DFT results

When TiN [P63/mmc] (no spin) is calculated with r²SCAN, the ΔHf is -1.88 eV/atom. When TiN (rock-salt (B1), Fm-3m) is measured, the formation enthalpy is -338 kJ/mol (293 K). When HgTiO3 [R3c] is calculated with r²SCAN, the ΔHf is -2.10 eV/atom. We ran r²SCAN on HgLi₂GeTe₄ [I4̄2m, #121] and found that its ΔHf is -0.52 eV/atom. We ran r2SCAN+rVV10 on Li2CaYPd2SnSb [P-4m2] and found that its ΔHf is -0.85 eV/atom. We ran r²SCAN on SnGaAgSiP₄ [I4̄, #82] and found that its ΔHf is -0.19 eV/atom. When Nb₃Si [I4̄, #82] is calculated with r²SCAN, the ΔHf is -0.45 eV/atom. When Ir₆RuV [Fm3̄m, #225] is calculated with r²SCAN, the ΔHf is -0.28 eV/atom. We ran r2SCAN+rVV10 on InO₄N [P2/c, #13] and found that its ΔHf is -0.91 eV/atom. When SnCs₂Te₃ [C2/m, #12] is calculated with r2SCAN+rVV10, the ΔHf is -0.88 eV/atom. We ran r²SCAN on AgCrOF4 [P4/n] and found that its ΔHf is -2.09 eV/atom. We ran r2SCAN+rVV10 on BeB23As23Te [P3m1] and found that its ΔHf is -0.08 eV/atom. We ran r²SCAN on Cu5HgSn2Te4Se4 [P-42m] and found that its ΔHf is -0.24 eV/atom. When Na2Cu2SeS [Pmmn] is calculated with r2SCAN+rVV10, the ΔHf is -0.75 eV/atom. When CoSc₆Te₂ [P6̄2m, #189] is calculated with LDA, the ΔHf is -0.75 eV/atom. We ran r2SCAN+rVV10 on Sc4Mg4O3 [F-43m] and found that its ΔHf is -1.48 eV/atom. We ran r2SCAN+rVV10 on AgTmTe₂ [P3m1, #156] and found that its ΔHf is -1.01 eV/atom. When TiSiSe [P4/nmm, #129] (treated as non-magnetic) is calculated with r²SCAN, the ΔHf is -0.94 eV/atom. When La5Co3NbO13 [P21] is calculated with r2SCAN+U, the ΔHf is -3.02 eV/atom. When Ga₅As₅H₅IBr₄ [Pmn2₁, #31] is calculated with r2SCAN+rVV10, the ΔHf is -0.41 eV/atom. We ran r2SCAN+D4 on Bi₂Ge₄Se₇ [Cm, #8] and found that its ΔHf is -0.28 eV/atom. We ran r2SCAN+rVV10 on Cd₂MgSb₂ [I4₁/acd, #142] and found that its ΔHf is -0.19 eV/atom. When Ni₂Y₂O₇ [Fd3̄m, #227] is calculated with HSEsol, the ΔHf is -2.18 eV/atom. When InCoSc₂ [P4/mmm, #123] is calculated with r²SCAN, the ΔHf is -0.47 eV/atom. When Co₅CaO₁₀ [Cc, #9] is calculated with r2SCAN+U, the ΔHf is -1.31 eV/atom.